Simulation summary

substitutional Ga on the Al site at the 180° domain wall lying in the (213̄0) plane of wurtzite AlN, IDB* with kinks 2.5 u.c. apart, migration step = shift of the existing kinks, q = 0, A_wall = 123 Å² per defect by r2SCAN on r2SCAN+rVV10 geometries (remark: not checked against measurements) -> energy barrier for the DW to step through the point defect, easy direction of motion 1.508 eV, harder-direction activation barrier for a domain-wall step across the defect 1.508 eV, maximum cumulative energy rise as the domain wall passes the defect, easier direction 1.641 eV, largest overall uphill energy for the domain wall to get past the defect, harder of the two directions 1.641 eV, Eb of the pristine domain wall (same wall area) 1.519 eV
W native oxide, modeled as a-WO₃ with 4.1 OH/nm², reaction Mo(C6H6)2 → C12H11Mo* + H* (by C-H scission), 1.46 nm² supercell, gas pressure 10 Pa by transition-state theory on HSE06-D3(BJ)//r2SCAN+rVV10 (remark: r2SCAN+rVV10 missed its lab check on sticking probabilities; a higher saddle may lie on the way; a lower path may exist; an electron probably moves on adsorption; its electronic state is in doubt; may be too low, as electrons probably enter the slab's coarsely sampled conduction band; one patch of a glass that a learned potential made; the adsorbed molecule is an ion; the path was followed in a higher electronic state; with estimated vibrations) -> log10 of the surface reaction rate constant relative to the adsorbed state, k in s⁻¹, T = 250 °C -4.0
surface reaction C₂H₂(ads) + O(ads) → CHC(ads) + OH(ads) on Mo(321) by rev-vdW-DF2 (remark: this method missed its lab check) -> activation energy Ea (reference: reactants adsorbed separately) 1.38 eV
octafluorocyclobutane adsorbed on bare amorphous InGaZnO4, coverage 0.86 per nm², intact by r2SCAN+rVV10 (remark: not checked against measurements; one small patch, and a learned potential made the glass) -> adsorbate binding energy Eb (more negative = stronger binding) -0.90 eV
m-hafnia, Hg substitutional on Hf, total magnetic moment 1 μB for q = +1 and 0 μB for q = 0 by HISS (remark: such values missed their lab check) -> relaxation energy in charge state +1, from the equilibrium geometry of charge state 0 0.99 eV, Huang–Rhys factor in charge state +1, starting from the geometry of charge state 0 53, accepting-mode phonon energy ħΩ for charge state +1, along the +1/0 configuration coordinate 14 meV, relaxation energy in charge state 0, from the equilibrium geometry of charge state +1 1.42 eV, Huang–Rhys factor in charge state 0, starting from the geometry of charge state +1 78, accepting-mode phonon energy ħΩ for charge state 0, along the +1/0 configuration coordinate 15 meV
the reaction SiHCl* → SiH* + Cl* on Rh(111) by harmonic transition-state theory on RPBE//rev-vdW-DF2 -> log10 of the forward rate constant in s⁻¹ at 200 °C 11.2, log10 of the forward rate constant in s⁻¹ at 300 °C 11.5, log10 of the forward rate constant in s⁻¹ at 400 °C 11.7, lg(k_rev/s⁻¹) at 300 °C, site-normalised, unit coverages 9.2
coincidence interface of tetragonal MoSi2(110) with N-terminated TiN(111), commensurate 4:9 interface supercell, rotated 0.1°, TiN strained 0.9%/0.6% by r2SCAN+rVV10 (remark: the same calculation in r2SCAN missed its lab check; an idealized interface; a lower structure may exist) -> interfacial adhesion energy 2.82 J/m^2, work of separation along the original interface plane, each face keeping its interfacial atoms 3.73 J/m^2
surface reaction Al(CH₃CH(CH₂)CH₃)3I(ads) → Al(CH₃CH(CH₂)CH₃)3(ads) + I(ads) on θ-CuAl₂(001) with Al termination by rev-vdW-DF2 (remark: this method puts whole depositions too far uphill) -> reaction energy for separately adsorbed reactants and products -0.05 eV
gaseous ZrCpBr⁻, quartet, anion of: bromo(cyclopentadienyl)zirconium by ωB97M-V//ωB97X-D3(BJ) (remark: the doublet is spin-contaminated, so the true gap may differ much; a ground state's spin is unsure) -> Eel(doublet) − Eel(quartet) -0.01 eV
the gas-phase reaction [ZnClI]2 → 2 ZnClI by ωB97M-V//PBE0-D3(BJ) (remark: not checked against measurements) -> enthalpy of dissociation at 298 K 88.8 kJ/mol, ΔrG (298 K, 1 bar) 44 kJ/mol, ΔrG (500 K, 1 bar) 12 kJ/mol, ΔrG (700 K, 1 bar) -20 kJ/mol
CH3CHO adsorbed on Co(0001) by rev-vdW-DF2 (remark: this method missed its lab check on binding energies) -> harmonic ΔG_ads at 200 °C, 10 Pa 0.37 eV, harmonic ΔG_ads at 300 °C, 10 Pa 0.64 eV, harmonic ΔG_ads at 400 °C, 10 Pa 0.91 eV
gas-phase reaction Ti(NEt2)4 + HF → TiF(NEt2)3 + HNEt2 by ωB97M(2)//PBE0-D3(BJ) (remark: not checked against measurements; the reactants first form a complex; the barrier from the reactants' complex may be much higher) -> ΔH‡ (298 K), one step, relative to separated reactants -43.9 kJ/mol